{"formula": "tetragonal MgHgSn2P4", "sg": "No. 82", "xc": "a photovoltaic cell's simulation (drift-diffusion, with HSE06's gap and AMSET on r²SCAN's bands)", "cell efficiency under the laser at 638 nm [%]": 37.8, "fill factor under the laser at 638 nm [%]": 82, "short-circuit current per watt under the laser at 638 nm [mA/W]": 506, "open-circuit voltage under the laser at 638 nm [V]": 0.91}
{"formula": "tetragonal CuInSnSe4", "sg": "No. 82", "xc": "a photovoltaic cell's simulation (drift-diffusion, with HSE06's gap and AMSET on r²SCAN's bands)", "cell efficiency under the laser at 638 nm [%]": 33.6, "fill factor under the laser at 638 nm [%]": 81, "short-circuit current per watt under the laser at 638 nm [mA/W]": 485, "open-circuit voltage under the laser at 638 nm [V]": 0.85}
{"formula": "tetragonal ordered In0.75Al0.25P", "sg": "No. 121", "case": "light: 638, lifetime: 1, gap: HSE06, bands: semilocal", "xc": "a photovoltaic cell's simulation (drift-diffusion, with HSE06's gap and AMSET on r²SCAN's bands)", "cell efficiency under the laser at 638 nm [%]": 0.00}
{"formula": "trigonal Mg2ZnP2", "sg": "No. 156", "xc": "a photovoltaic cell's simulation (drift-diffusion, with HSE06's gap and AMSET on r²SCAN's bands)", "cell efficiency under the laser at 638 nm [%]": 0.00}
{"formula": "tetragonal PdSe", "sg": "No. 135", "xc": "a photovoltaic cell's simulation (drift-diffusion, with HSE06's gap and AMSET on r²SCAN's bands)", "cell efficiency under the laser at 638 nm [%]": 18.3, "fill factor under the laser at 638 nm [%]": 73, "short-circuit current per watt under the laser at 638 nm [mA/W]": 515, "open-circuit voltage under the laser at 638 nm [V]": 0.49}
{"formula": "triclinic ordered AgI1.5Cl0.5", "sg": "No. 2", "xc": "a photovoltaic cell's simulation (drift-diffusion, with HSE06's gap and AMSET on r²SCAN's bands)", "cell efficiency under the laser at 638 nm [%]": 35.7, "fill factor under the laser at 638 nm [%]": 70, "short-circuit current per watt under the laser at 638 nm [mA/W]": 452, "open-circuit voltage under the laser at 638 nm [V]": 1.12}
{"formula": "cubic SiAs4Se8", "sg": "No. 216", "xc": "a photovoltaic cell's simulation (drift-diffusion, with HSE06's gap and AMSET on r²SCAN's bands)", "cell efficiency under the laser at 638 nm [%]": 21.3, "fill factor under the laser at 638 nm [%]": 75, "short-circuit current per watt under the laser at 638 nm [mA/W]": 506, "open-circuit voltage under the laser at 638 nm [V]": 0.56}